At the r2SCAN meta-GGA level, dibarium ferrite in Imma, no. 74 shows a current spin polarization P (maximized over direction) of 0.0 %, a maximum altermagnetic splitting ΔE_max of 0.00 eV, a mean altermagnetic spin-splitting energy ⟨ΔE⟩ of 0.000 eV and an altermagnetic (AM) stabilisation energy ΔE = min(E_non-AM) − min(E_AM) of -36.3 meV per magnetic atom.
At the r2SCAN+rVV10 level, CsAgCrF6 in Imma, no. 74 shows a current spin polarization P (maximized over direction) of 0.0 %, a maximum altermagnetic splitting ΔE_max of 0.00 eV, a mean altermagnetic spin-splitting energy ⟨ΔE⟩ of 0.000 eV and an altermagnetic (AM) stabilisation energy ΔE = min(E_non-AM) − min(E_AM) of -59.8 meV per magnetic atom.
According to r2SCAN+U, Mo3O5 in C2/c has a current spin polarization P (maximized over direction) of 0.0 %, a maximum altermagnetic splitting ΔE_max of 0.00 eV, a mean altermagnetic spin-splitting energy ⟨ΔE⟩ of 0.000 eV and an altermagnetic (AM) stabilisation energy ΔE = min(E_non-AM) − min(E_AM) of -42.8 meV per magnetic atom.
According to r2SCAN+rVV10, KTcN2 in P41212, no. 92 has a current spin polarization P (maximized over direction) of 0.0 %, a maximum altermagnetic splitting ΔE_max of 0.00 eV and a mean altermagnetic spin-splitting energy ⟨ΔE⟩ of 0.000 eV.
According to r2SCAN+rVV10, FeCH3PO3·H2O in Pc, no. 7 has a current spin polarization P (maximized over direction) of 0.0 %, a maximum altermagnetic splitting ΔE_max of 0.00 eV, a mean altermagnetic spin-splitting energy ⟨ΔE⟩ of 0.000 eV and an altermagnetic (AM) stabilisation energy ΔE = min(E_non-AM) − min(E_AM) of -1.5 meV per magnetic atom.
At the r2SCAN+U level, cobalt dioxide in Pnnm, no. 58 shows a current spin polarization P (maximized over direction) of 0.0 %, a maximum altermagnetic splitting ΔE_max of 0.00 eV, a mean altermagnetic spin-splitting energy ⟨ΔE⟩ of 0.000 eV and an altermagnetic (AM) stabilisation energy ΔE = min(E_non-AM) − min(E_AM) of -104.6 meV per magnetic atom.
At the r2SCAN+U+rVV10 level, VReBr6 in Pnnm, no. 58 shows a current spin polarization P (maximized over direction) of 0.0 %, a maximum altermagnetic splitting ΔE_max of 0.00 eV, a mean altermagnetic spin-splitting energy ⟨ΔE⟩ of 0.000 eV and an altermagnetic (AM) stabilisation energy ΔE = min(E_non-AM) − min(E_AM) of -0.6 meV per magnetic atom.
According to r2SCAN meta-GGA, Ag3F8 in P21/c, no. 14 has a current spin polarization P (maximized over direction) of 0.0 %, a maximum altermagnetic splitting ΔE_max of 0.00 eV, a mean altermagnetic spin-splitting energy ⟨ΔE⟩ of 0.000 eV and an altermagnetic (AM) stabilisation energy ΔE = min(E_non-AM) − min(E_AM) of -1.2 meV per magnetic atom.
According to r2SCAN+U, CoMnTeO6 in P-421m, no. 113 has a current spin polarization P (maximized over direction) of 0.0 %, a maximum altermagnetic splitting ΔE_max of 0.00 eV and a mean altermagnetic spin-splitting energy ⟨ΔE⟩ of 0.000 eV.
At the r2SCAN meta-GGA level, palladium trifluoride in P42nm, no. 102 shows a current spin polarization P (maximized over direction) of 0.0 %, a maximum altermagnetic splitting ΔE_max of 0.00 eV, a mean altermagnetic spin-splitting energy ⟨ΔE⟩ of 0.000 eV and an altermagnetic (AM) stabilisation energy ΔE = min(E_non-AM) − min(E_AM) of -16.9 meV per magnetic atom.
According to r2SCAN meta-GGA, BaCu3V2O8(OH)2 in C2/m has a current spin polarization P (maximized over direction) of 0.0 %, a maximum altermagnetic splitting ΔE_max of 0.00 eV and a mean altermagnetic spin-splitting energy ⟨ΔE⟩ of 0.000 eV.
At the r2SCAN meta-GGA level, Rb2Co3S4 in Ibam, no. 72 shows a current spin polarization P (maximized over direction) of 0.0 %, a maximum altermagnetic splitting ΔE_max of 0.00 eV, a mean altermagnetic spin-splitting energy ⟨ΔE⟩ of 0.000 eV and an altermagnetic (AM) stabilisation energy ΔE = min(E_non-AM) − min(E_AM) of -59.1 meV per magnetic atom.
According to r2SCAN+rVV10, TlCuFe2S4 in P4122, no. 91 has a current spin polarization P (maximized over direction) of 0.0 %, a maximum altermagnetic splitting ΔE_max of 0.00 eV, a mean altermagnetic spin-splitting energy ⟨ΔE⟩ of 0.000 eV and an altermagnetic (AM) stabilisation energy ΔE = min(E_non-AM) − min(E_AM) of -0.3 meV per magnetic atom.
At the r2SCAN+U+rVV10 level, SrMnI4 in I41/a, no. 88 shows a current spin polarization P (maximized over direction) of 0.0 %, a maximum altermagnetic splitting ΔE_max of 0.00 eV and a mean altermagnetic spin-splitting energy ⟨ΔE⟩ of 0.000 eV.
According to r2SCAN+U+rVV10, cesium manganese bromide in P63/mmc, no. 194 has a current spin polarization P (maximized over direction) of 0.0 %, a maximum altermagnetic splitting ΔE_max of 0.00 eV, a mean altermagnetic spin-splitting energy ⟨ΔE⟩ of 0.000 eV and an altermagnetic (AM) stabilisation energy ΔE = min(E_non-AM) − min(E_AM) of -0.3 meV per magnetic atom.
At the r2SCAN+U level, K2WBr6 in I4/m, no. 87 shows a current spin polarization P (maximized over direction) of 0.0 %, a maximum altermagnetic splitting ΔE_max of 0.00 eV and a mean altermagnetic spin-splitting energy ⟨ΔE⟩ of 0.000 eV.